1. Zr6CN5 in P2/m, P dopant on a N site (site 3 of 3), on 1 of 10 sublattice sites: DFT-r2SCAN substitutional energy 3.03 eV
2. Hf2CN in R-3m, Zr dopant on a Hf site (next to 3 C and 3 N), in-plane biaxial strain of -0.5%, (0001) orientation (pseudocubic {111}), 1-in-16 substitution: PET-MAD-S 1.6 (machine-learned potential) substitutional energy 0.00 eV